[DFT-r2SCAN] magnesium- and zirconium-codoped wurtzite GaN, with 25% and 25% of cation sites occupied, respectively, fully relaxed, single Ga24Mg12Zr12N48 SQS, single domain (remark: not checked against measurements): C11 = 251 GPa, C12 = 125 GPa, C13 = 112 GPa, C33 = 175 GPa, C44 = 75 GPa